Computed values

When t-PbZr0.5Ti0.5O3(001) (space group P4mm) between Co-terminated CoAl(001) electrodes in short circuit (17 cation planes thick, ending in (Zr,Ti)O2, ordered alloy, CsCl-type CoAl strained to fit the film, abrupt single-domain model, at the interface that the polarization points toward) is calculated with r²SCAN+rVV10 (remark: not checked against measurements), the areal density of contacts from the film's Ti to the electrode's Al is 3.1 per nm², the shortest length of contacts from the film's Ti to the electrode's Al is 3.02 Å and the mean length of contacts from the film's Ti to the electrode's Al is 3.02 Å.